With HSE06, we obtain for a Sc substitutional on Al (ScAl) in ordered AlSb0.5As0.5 (space group P-4m2) (atomically ordered alloy) a r_min(Sc–As), charge state q = 0 of 2.62 Å and a Sc dopant offset from the lattice site at q = 0 of 0.17 Å.